Calculated properties

Formula, Symmetry, Functional, Remark, m_h* (harmonic average over directions) [mₑ]
HfCaSe3, #2, r2SCAN meta-GGA, -, 0.414
Ag2CdGeS2Se2, Fmm2, HSE06 hybrid DFT, doubtful, 0.360